Simulation summary

4H-silicon carbide, substitutional rhenium on the silicon site (Re_{Si}), 4H polytype, hexagonal silicon site, q = +1, 2 unpaired spins, without phonon-carrier scattering, defect density 1e20 cm⁻³; r²SCAN + T-matrix and Boltzmann transport (remark: this method missed its lab check on dopants that give free carriers; the defect's scattering is probably a little low; leaves out scattering by the defect's spin or reorientation); mean phonon-defect scattering rate (2 THz) 4.4 ns⁻¹; mean phonon-defect scattering rate (3 THz) 87 ns⁻¹; mean phonon-defect scattering rate (4 THz) 840 ns⁻¹; mean phonon-defect scattering rate (6 THz) 93 ns⁻¹; mean phonon-defect scattering rate (8 THz) 68 ns⁻¹; mean phonon-defect scattering rate (12 THz) 81 ns⁻¹
ZnInGaO4 (space group R3m), Sr on Zn's site, ordered model, neutral, 1e20 defects/cm³; HSE06 (partly with r²SCAN force constants) + T-matrix and Boltzmann transport (remark: the same calculation in r2SCAN missed its lab check; the real, disordered material conducts heat much less well); mean phonon-defect scattering rate (0.5 THz) 0.13 ns⁻¹; mean phonon-defect scattering rate (1 THz) 2.8 ns⁻¹; mean phonon-defect scattering rate (1.5 THz) 41 ns⁻¹; mean phonon-defect scattering rate (2 THz) 130 ns⁻¹; mean phonon-defect scattering rate (3 THz) 59 ns⁻¹; mean phonon-defect scattering rate (4 THz) 45 ns⁻¹